Computed values

| Formula | System | Functional | Remark | Result |
|---|---|---|---|---|
| MoN(PF3)/β-Mo2N(001) (mixed Mo/N termination) | - | RPBE//rev-vdW-DF2 | the same calculation in rev-vdW-DF2 missed its lab check | ΔEf (vs. Mo(s), HF(g), PH3(g), NH3(g), H2(g)) -0.08 eV |
| CH2CHC adsorbed on the ScSi (010) face terminated by scandium and silicon (c axis shortest, b axis longest) | - | RPBE//rev-vdW-DF2 | the same calculation in rev-vdW-DF2 missed its lab check | reaction energy of formation from gaseous CH4 and gaseous H2 4.17 eV |
| oxygen vacancy (V_O) close to the interface between amorphous HfO2 and amorphous In2O3 | 4.2 Å into the amorphous In2O3 from interface 2, site bonded to 4 In, EF at the VBM of amorphous In2O3, vs. O2 molecules | r2SCAN | one site in one model; the defect moves or rebonds away from this site; not converged with the cell's size; a lower structure may be missing; not checked against measurements | defect formation energy E_f for q = +2 -1.82 eV |
| one F atom replacing one O atom in a-InGaZnO4 cooled at a rate of 270 K ps⁻¹ | oxygen position formerly bound to gallium (1.80 Å) and indium (2.16, 2.17 Å), electron chemical potential at the CBM, atomic references ½F2 and ½O2 | r2SCAN | a learned potential made the glass; not checked against measurements; one site in one model; in a larger cell the conduction band may take its electrons | E^f (q = -1) 0.11 eV |
| AlF2 adsorbate on γ-phase TiAl(110) with Al termination | - | RPBE//rev-vdW-DF2 | the same calculation in rev-vdW-DF2 missed its lab check | formation energy with Al(s), HF(g) and H2(g) as reference states -3.46 eV |
| CNH2 on N/Ti-terminated TiN(100) | - | optB88-vdW//rev-vdW-DF2 | the same calculation in rev-vdW-DF2 missed its lab check | E_form (ref. CH4(g), NH3(g), H2(g)) 2.73 eV |
| SiCl2SiCl3* on Si-terminated Mo3Si(110) | - | RPBE//rev-vdW-DF2 | the same calculation in rev-vdW-DF2 missed its lab check | E_form (ref. HCl(g), SiH4(g), H2(g)) -3.68 eV |
| CH3CHCH adsorbed at the (011) face of PtSi with Si termination (axis convention b < a < c) | - | optB88-vdW//rev-vdW-DF2 | the same calculation in rev-vdW-DF2 missed its lab check | reaction energy of formation from gaseous CH4 and gaseous H2 1.93 eV |